- Mg₆NiMnO₈ in P4/mmm: HSE06 optical dielectric constant 3.44, optical refractive index 1.85, birefringence 0.038, optical reflectivity at photon energies below E_g 0.089, optical polarizability 16.3 Å³ per formula unit
- Cu₄ZrS₄ in I-42m: HSE06 optical dielectric constant 6.83, optical refractive index 2.61, birefringence 0.038, optical reflectivity at photon energies below E_g 0.199, optical polarizability 26.0 Å³ per formula unit
- Y₄MnS₇ in Cm: HSE06 optical dielectric constant 6.26, optical refractive index 2.50, birefringence 0.077, optical reflectivity at photon energies below E_g 0.184, optical polarizability 40.2 Å³ per formula unit
- Ba₄ZrTi₃O₁₂ in I4mm: HSE06 optical dielectric constant 4.84, optical refractive index 2.20, birefringence 0.057, optical reflectivity at photon energies below E_g 0.141, optical polarizability 35.9 Å³ per formula unit
- BaW₂TeO₉ in P2₁: r²SCAN optical dielectric constant 4.16, ε_ion 14.9, optical refractive index 2.04, birefringence 0.115, optical reflectivity at photon energies below E_g 0.117, optical polarizability 22.5 Å³ per formula unit
- monazite-type CaSeO₄ in P2₁/c: HSE06 optical dielectric constant 2.87, optical refractive index 1.69, birefringence 0.048, optical reflectivity at photon energies below E_g 0.067, optical polarizability 7.21 Å³ per formula unit
- Ca₂Ti₃O₈ in C2/m: HSE06 optical dielectric constant 4.07, optical refractive index 2.02, birefringence 0.275, optical reflectivity at photon energies below E_g 0.114, optical polarizability 19.3 Å³ per formula unit
- Ca₆NiN₅ in P6₃/mcm: HSE06 optical dielectric constant 5.45, optical refractive index 2.34, birefringence 0.221, optical reflectivity at photon energies below E_g 0.160, optical polarizability 28.7 Å³ per formula unit
- delafossite CuTaN2 in R-3m: r²SCAN optical dielectric constant 13.4, ε_ion 124, optical refractive index 3.66, birefringence 0.406, optical reflectivity at photon energies below E_g 0.325, optical polarizability 9.50 Å³ per formula unit
- KCu3Se2 in C2/m: r²SCAN (remark: has imaginary modes) optical dielectric constant 8.33, optical refractive index 2.89, birefringence 0.523, optical reflectivity at photon energies below E_g 0.236, optical polarizability 20.0 Å³ per formula unit, largest ω_LO among the polar modes 223 cm⁻¹
- AgAlSnSe₄ in I-4: r²SCAN and r²SCAN+rVV10 optical dielectric constant 7.10, ε_ion 2.62, optical refractive index 2.66, birefringence 0.011, optical reflectivity at photon energies below E_g 0.206, optical polarizability 29.9 Å³ per formula unit
- zero-dimensional perovskite Cs4PbBr6 in R-3c: HSE06 optical dielectric constant 2.98, optical refractive index 1.73, birefringence 0.011, optical reflectivity at photon energies below E_g 0.071, optical polarizability 43.6 Å³ per formula unit